Calculated properties

## amorphous oxide with a metal composition of In:Ga:Zn = 10:1:1, O atom (bonded to 2 Ga and 1 Zn; 2.88 Å from the defect) at interstitial H (charge -1; as H on metal; nearest metals In at 1.9 Å, In at 2.1 Å, Ga at 2.3 Å, Ga at 2.6 Å and In at 2.8 Å)
r2SCAN results
remark: not checked against measurements; a learned potential made the glass; usually not the lowest form at this charge; without the cell's charged background, about 0.2 eV higher per unit of positive charge; with the core hole its sign may differ
O 1s XPS binding energy shift (initial-state approximation) referenced to the mean of all O sites in the defect-free film: -0.02 eV
initial-state O 1s core-level binding energy shift relative to the same atom in the defect-free structure: -0.32 eV

## amorphous Ga-Zn oxide (Ga:Zn = 1:2), O atom (bonded to 2 Ga and 1 Zn; to 1 Ga and 2 Zn without the defect; 2.63 Å from the defect) at an O vacancy holding one H (charge -1; as H on metal; the missing O was bonded to 1 Ga and 2 Zn; nearest metals Zn at 1.4 Å, Ga at 1.6 Å, Zn at 2.3 Å, Zn at 3.2 Å and Zn at 3.3 Å)
r2SCAN results
remark: not checked against measurements; a learned potential made the glass; metals trap two of the electrons, and in HSE06 such forms are almost never as stable as charge +1; without the cell's charged background, about 0.2 eV higher per unit of positive charge; with the core hole its sign may differ
O 1s XPS binding energy shift (initial-state approximation) referenced to the mean of all O sites in the defect-free film: -0.42 eV
initial-state O 1s core-level binding energy shift relative to the same atom in the defect-free structure: 0.07 eV

## amorphous In-Ga-O with In:Ga = 1:1, O atom (bonded to 2 In and 2 Ga; 2.59 Å from the defect) at an O vacancy (charge +2; the missing O was bonded to 1 In and 2 Ga; nearest metals Ga at 2.2 Å, Ga at 2.3 Å, In at 2.5 Å, Ga at 2.8 Å and Ga at 3.6 Å)
r2SCAN results
remark: not checked against measurements; a learned potential made the glass; without the cell's charged background, about 0.2 eV higher per unit of positive charge; with the core hole its sign may differ
O 1s XPS binding energy shift (initial-state approximation) referenced to the mean of all O sites in the defect-free film: 1.29 eV
initial-state O 1s core-level binding energy shift relative to the same atom in the defect-free structure: 0.61 eV

## amorphous Ga-Zn oxide (Ga:Zn = 5:1), O atom (neighbours Ga at 1.87 Å (which has 4 O), Ga at 1.92 Å (4 O), Ga at 1.92 Å (4 O); 2.08 Å from the defect) at an O vacancy (charge +2; the missing O was bonded to 4 Ga; nearest metals Ga at 2.0 Å, Ga at 2.1 Å, Ga at 2.3 Å, Ga at 2.4 Å and Ga at 3.6 Å)
r2SCAN results
remark: not checked against measurements; a learned potential made the glass; without the cell's charged background, about 0.2 eV higher per unit of positive charge; with the core hole its sign may differ
O 1s XPS binding energy shift (initial-state approximation) referenced to the mean of all O sites in the defect-free film: 0.87 eV
initial-state O 1s core-level binding energy shift relative to the same atom in the defect-free structure: 1.05 eV

## amorphous In-Ga-Zn oxide (In:Ga:Zn = 1:1:2), O atom (bonded to 1 Ga and 2 Zn; 3.30 Å from the defect) at an O vacancy with one H 3.4 Å away (charge -1; as H on metal; the missing O was bonded to 1 Ga and 3 Zn; the metals nearest to the vacant site are Zn at 1.5 Å, Ga at 1.6 Å, Zn at 2.8 Å, Zn at 3.3 Å and Zn at 3.4 Å)
r2SCAN results
remark: not checked against measurements; a learned potential made the glass; metals trap two of the electrons, and in HSE06 such forms are almost never as stable as charge +1; without the cell's charged background, about 0.2 eV higher per unit of positive charge; with the core hole its sign may differ
O 1s XPS binding energy shift (initial-state approximation) referenced to the mean of all O sites in the defect-free film: -0.48 eV
initial-state O 1s core-level binding energy shift relative to the same atom in the defect-free structure: -0.24 eV

## amorphous In-Ga-O with In:Ga = 1:2, O atom (bonded to 3 Ga; 2.86 Å from the defect) at an O vacancy holding two H (charge 0; as two H on metals; the missing O was bonded to 3 Ga; nearest metals Ga at 1.9 Å, Ga at 2.3 Å, Ga at 2.7 Å, Ga at 3.0 Å and Ga at 3.3 Å)
r2SCAN results
remark: not checked against measurements; a learned potential made the glass; includes a lasting rearrangement of the glass; with the core hole its sign may differ
O 1s XPS binding energy shift (initial-state approximation) referenced to the mean of all O sites in the defect-free film: 0.01 eV
initial-state O 1s core-level binding energy shift relative to the same atom in the defect-free structure: -0.09 eV

## amorphous oxide with a metal composition of In:Ga:Zn = 1:3:2, O atom (bonded to 1 In, 1 Ga and 1 Zn; to 1 In and 2 Zn without the defect; 3.52 Å from the defect) at interstitial H (charge -1; as a hydroxyl; nearest metals Zn at 2.3 Å, Zn at 2.4 Å, Ga at 2.6 Å, In at 2.6 Å and In at 3.0 Å)
r2SCAN results
remark: not checked against measurements; a learned potential made the glass; metals trap two of the electrons, and in HSE06 such forms are almost never as stable as charge +1; without the cell's charged background, about 0.2 eV higher per unit of positive charge; with the core hole its sign may differ
O 1s XPS binding energy shift (initial-state approximation) referenced to the mean of all O sites in the defect-free film: -0.87 eV
initial-state O 1s core-level binding energy shift relative to the same atom in the defect-free structure: -0.63 eV

## glassy In2O3, O atom (bonded to 3 In; 3.56 Å from the defect) at an O vacancy with one H 2.5 Å away (charge -1; as H on metal; the missing O was bonded to 3 In; the metals nearest to the vacant site are In at 1.7 Å, In at 2.0 Å, In at 2.5 Å, In at 3.3 Å and In at 4.0 Å)
r2SCAN results
remark: not checked against measurements; a learned potential made the glass; it may ionize in a larger cell; metals trap two of the electrons, and in HSE06 such forms are almost never as stable as charge +1; without the cell's charged background, about 0.2 eV higher per unit of positive charge; with the core hole its sign may differ
O 1s XPS binding energy shift (initial-state approximation) referenced to the mean of all O sites in the defect-free film: -0.29 eV
initial-state O 1s core-level binding energy shift relative to the same atom in the defect-free structure: -0.18 eV

## amorphous In-Ga-Zn oxide (In:Ga:Zn = 1:4:1), O atom (bonded to 3 Ga; 2.85 Å from the defect) at an O vacancy holding one H (charge -1; as H on metal; the missing O was bonded to 2 Ga and 1 Zn; nearest metals Ga at 1.3 Å, Ga at 1.7 Å, Zn at 2.1 Å, Ga at 3.0 Å and Ga at 3.5 Å)
r2SCAN results
remark: not checked against measurements; a learned potential made the glass; metals trap two of the electrons, and in HSE06 such forms are almost never as stable as charge +1; without the cell's charged background, about 0.2 eV higher per unit of positive charge; with the core hole its sign may differ
O 1s XPS binding energy shift (initial-state approximation) referenced to the mean of all O sites in the defect-free film: 0.38 eV
initial-state O 1s core-level binding energy shift relative to the same atom in the defect-free structure: -0.06 eV

## amorphous In-Zn-O with In:Zn = 1:5, O atom (bonded to 2 In and 1 Zn; 3.15 Å from the defect) at an O vacancy (charge +2; the missing O was bonded to 2 In and 2 Zn; nearest metals In at 2.4 Å, In at 2.5 Å, Zn at 2.6 Å, Zn at 2.6 Å and Zn at 3.4 Å)
r2SCAN results
remark: not checked against measurements; a learned potential made the glass; without the cell's charged background, about 0.2 eV higher per unit of positive charge; with the core hole its sign may differ
O 1s XPS binding energy shift (initial-state approximation) referenced to the mean of all O sites in the defect-free film: -0.24 eV
initial-state O 1s core-level binding energy shift relative to the same atom in the defect-free structure: 0.23 eV

## amorphous In-Zn-O with In:Zn = 5:1, O atom (bonded to 4 In; 3.05 Å from the defect) at an O vacancy (charge 0; the missing O was bonded to 3 In; nearest metals In at 1.6 Å, In at 1.7 Å, In at 2.0 Å and In at 3.8 Å)
r2SCAN results
remark: not checked against measurements; a learned potential made the glass; with the core hole its sign may differ
O 1s XPS binding energy shift (initial-state approximation) referenced to the mean of all O sites in the defect-free film: 0.10 eV
initial-state O 1s core-level binding energy shift relative to the same atom in the defect-free structure: 0.10 eV

## amorphous Ga-Zn-O with Ga:Zn = 1:1, O atom (neighbours Ga at 1.80 Å (which has 4 O), Zn at 1.93 Å (4 O), Zn at 1.93 Å (4 O); 3.3 Å from the defect) at an O vacancy holding one H (charge -1; as H on metal; the missing O was bonded to 2 Ga and 1 Zn; nearest metals Ga at 1.9 Å, Zn at 2.1 Å, Ga at 2.6 Å, Zn at 3.0 Å and Zn at 3.1 Å)
r2SCAN results
remark: not checked against measurements; a learned potential made the glass; metals trap two of the electrons; without the cell's charged background, about 0.2 eV higher per unit of positive charge; with the core hole its sign may differ
O 1s XPS binding energy shift (initial-state approximation) referenced to the mean of all O sites in the defect-free film: -0.29 eV
initial-state O 1s core-level binding energy shift relative to the same atom in the defect-free structure: -0.83 eV

## amorphous oxide with a metal composition of In:Ga:Zn = 1:1:4, O atom (neighbours Ga at 1.93 Å (which has 5 O), Zn at 2.02 Å (5 O), Ga at 2.05 Å (5 O), In at 2.20 Å (5 O); 2.44 Å from the defect) at interstitial H (charge -1; as H on metal; nearest metals Zn at 1.8 Å, Ga at 1.8 Å, Zn at 2.2 Å, Zn at 2.5 Å and Zn at 2.7 Å)
r2SCAN results
remark: not checked against measurements; a learned potential made the glass; usually not the lowest form at this charge; without the cell's charged background, about 0.2 eV higher per unit of positive charge; with the core hole its sign may differ
O 1s XPS binding energy shift (initial-state approximation) referenced to the mean of all O sites in the defect-free film: -0.40 eV
initial-state O 1s core-level binding energy shift relative to the same atom in the defect-free structure: -0.27 eV

## amorphous Ga-Zn-O with Ga:Zn = 1:5, O atom (bonded to 1 Ga and 3 Zn; 3.02 Å from the defect) at interstitial H (charge +1; as a hydroxyl; nearest metals Zn at 2.4 Å, Zn at 2.5 Å, Zn at 2.5 Å, Zn at 2.6 Å and Zn at 2.8 Å)
r2SCAN results
remark: not checked against measurements; a learned potential made the glass; includes a lasting rearrangement of the glass; without the cell's charged background, about 0.2 eV higher per unit of positive charge; with the core hole its sign may differ
O 1s XPS binding energy shift (initial-state approximation) referenced to the mean of all O sites in the defect-free film: -0.01 eV
initial-state O 1s core-level binding energy shift relative to the same atom in the defect-free structure: 0.03 eV

## amorphous oxide with a metal composition of In:Ga:Zn = 4:1:1, O atom (bonded to 2 In and 1 Ga; 3.18 Å from the defect) at interstitial H (charge -1; as H on metal; nearest metals Zn at 1.6 Å, In at 2.4 Å, Ga at 2.9 Å, In at 3.0 Å and In at 3.0 Å)
r2SCAN results
remark: not checked against measurements; a learned potential made the glass; usually not the lowest form at this charge; without the cell's charged background, about 0.2 eV higher per unit of positive charge; with the core hole its sign may differ
O 1s XPS binding energy shift (initial-state approximation) referenced to the mean of all O sites in the defect-free film: -0.45 eV
initial-state O 1s core-level binding energy shift relative to the same atom in the defect-free structure: -0.12 eV

## amorphous In-Zn oxide (In:Zn = 1:1), O atom (bonded to 2 In and 1 Zn; 3.46 Å from the defect) at an O vacancy (charge +2; the missing O was bonded to 1 In and 3 Zn; nearest metals In at 1.9 Å, Zn at 2.2 Å, Zn at 2.6 Å, Zn at 3.0 Å and Zn at 3.3 Å)
r2SCAN results
remark: not checked against measurements; a learned potential made the glass; includes a lasting rearrangement of the glass; without the cell's charged background, about 0.2 eV higher per unit of positive charge; with the core hole its sign may differ
O 1s XPS binding energy shift (initial-state approximation) referenced to the mean of all O sites in the defect-free film: -0.38 eV
initial-state O 1s core-level binding energy shift relative to the same atom in the defect-free structure: 0.27 eV

## amorphous In-Ga-O with In:Ga = 3:1, O atom (bonded to 2 In and 2 Ga; 3.88 Å from the defect) at two interstitial H from a split H2 (charge 0; as one H on metal and a hydroxyl; the metals nearest to either H are In at 1.9 Å, In at 2.4 Å, Ga at 2.4 Å, In at 2.5 Å and In at 2.9 Å)
r2SCAN results
remark: not checked against measurements; a learned potential made the glass; with the core hole its sign may differ
O 1s XPS binding energy shift (initial-state approximation) referenced to the mean of all O sites in the defect-free film: 0.39 eV
initial-state O 1s core-level binding energy shift relative to the same atom in the defect-free structure: -0.09 eV

## amorphous In-Zn-O with In:Zn = 1:2, O atom (bonded to 1 In and 3 Zn; to 1 In and 2 Zn without the defect; 3.52 Å from the defect) at an O vacancy (charge +2; the missing O was bonded to 2 In and 2 Zn; nearest metals In at 2.4 Å, In at 2.4 Å, Zn at 2.5 Å, Zn at 2.5 Å and Zn at 2.8 Å)
r2SCAN results
remark: not checked against measurements; a learned potential made the glass; includes a lasting rearrangement of the glass; without the cell's charged background, about 0.2 eV higher per unit of positive charge; with the core hole its sign may differ
O 1s XPS binding energy shift (initial-state approximation) referenced to the mean of all O sites in the defect-free film: -0.24 eV
initial-state O 1s core-level binding energy shift relative to the same atom in the defect-free structure: 0.09 eV

## amorphous Ga-Zn-O with Ga:Zn = 2:1, O atom (bonded to 2 Ga and 1 Zn; 3.84 Å from the defect) at an O vacancy holding two H (charge +2; as one H on metal and a hydroxyl; the missing O was bonded to 2 Ga and 2 Zn; nearest metals Ga at 1.9 Å, Zn at 1.9 Å, Ga at 2.4 Å, Zn at 2.5 Å and Zn at 3.3 Å)
r2SCAN results
remark: not checked against measurements; a learned potential made the glass; without the cell's charged background, about 0.2 eV higher per unit of positive charge; with the core hole its sign may differ
O 1s XPS binding energy shift (initial-state approximation) referenced to the mean of all O sites in the defect-free film: 0.16 eV
initial-state O 1s core-level binding energy shift relative to the same atom in the defect-free structure: 0.31 eV

## InGaZnO4 (amorphous, quench rate = 3 K/ps), O atom (bonded to 2 Ga and 1 Zn; 3.31 Å from the defect) at interstitial H (charge +1; as a hydroxyl; nearest metals In at 2.6 Å, In at 2.6 Å, In at 2.6 Å, Zn at 2.7 Å and Zn at 3.0 Å)
r2SCAN results
remark: not checked against measurements; a learned potential made the glass; without the cell's charged background, about 0.2 eV higher per unit of positive charge; with the core hole its sign may differ
O 1s XPS binding energy shift (initial-state approximation) referenced to the mean of all O sites in the defect-free film: -0.02 eV
initial-state O 1s core-level binding energy shift relative to the same atom in the defect-free structure: 0.09 eV

## amorphous oxide with a metal composition of In:Ga:Zn = 1:3:6, O atom (bonded to 2 Ga and 1 Zn; 2.42 Å from the defect) at interstitial H (charge -1; as H on metal; nearest metals Zn at 1.7 Å, Ga at 1.9 Å, Ga at 2.8 Å, In at 2.8 Å and Zn at 2.9 Å)
r2SCAN results
remark: not checked against measurements; a learned potential made the glass; usually not the lowest form at this charge; without the cell's charged background, about 0.2 eV higher per unit of positive charge; with the core hole its sign may differ
O 1s XPS binding energy shift (initial-state approximation) referenced to the mean of all O sites in the defect-free film: 0.13 eV
initial-state O 1s core-level binding energy shift relative to the same atom in the defect-free structure: -0.29 eV

## amorphous oxide with a metal composition of In:Ga:Zn = 2:1:3, O atom (bonded to 2 In and 1 Zn; 3.80 Å from the defect) at interstitial H (charge +1; as a hydroxyl; nearest metals In at 2.5 Å, Zn at 2.6 Å, In at 2.6 Å, Zn at 2.7 Å and Zn at 2.8 Å)
r2SCAN results
remark: not checked against measurements; a learned potential made the glass; without the cell's charged background, about 0.2 eV higher per unit of positive charge; with the core hole its sign may differ
O 1s XPS binding energy shift (initial-state approximation) referenced to the mean of all O sites in the defect-free film: -0.21 eV
initial-state O 1s core-level binding energy shift relative to the same atom in the defect-free structure: 0.14 eV

## amorphous oxide with a metal composition of In:Ga:Zn = 5:1:6, O atom (bonded to 2 In and 2 Zn; 3.33 Å from the defect) (the higher in shift of 2 such) at an O vacancy (charge +2; the missing O was bonded to 2 In and 2 Zn; nearest metals In at 2.2 Å, Zn at 2.5 Å, Zn at 2.5 Å, Zn at 2.9 Å and Zn at 3.2 Å)
r2SCAN results
remark: not checked against measurements; a learned potential made the glass; includes a lasting rearrangement of the glass; without the cell's charged background, about 0.2 eV higher per unit of positive charge; with the core hole its sign may differ
O 1s XPS binding energy shift (initial-state approximation) referenced to the mean of all O sites in the defect-free film: 0.21 eV
initial-state O 1s core-level binding energy shift relative to the same atom in the defect-free structure: 0.13 eV

## amorphous In-Ga-Zn oxide (In:Ga:Zn = 3:1:1), O atom (bonded to 4 In; 3.56 Å from the defect) at an O vacancy (charge 0; the missing O was bonded to 1 In and 2 Ga; nearest metals In at 1.5 Å, Ga at 1.6 Å, Ga at 2.4 Å, Zn at 2.7 Å and In at 3.4 Å)
r2SCAN results
remark: not checked against measurements; a learned potential made the glass; with the core hole its sign may differ
O 1s XPS binding energy shift (initial-state approximation) referenced to the mean of all O sites in the defect-free film: 0.33 eV
initial-state O 1s core-level binding energy shift relative to the same atom in the defect-free structure: 0.17 eV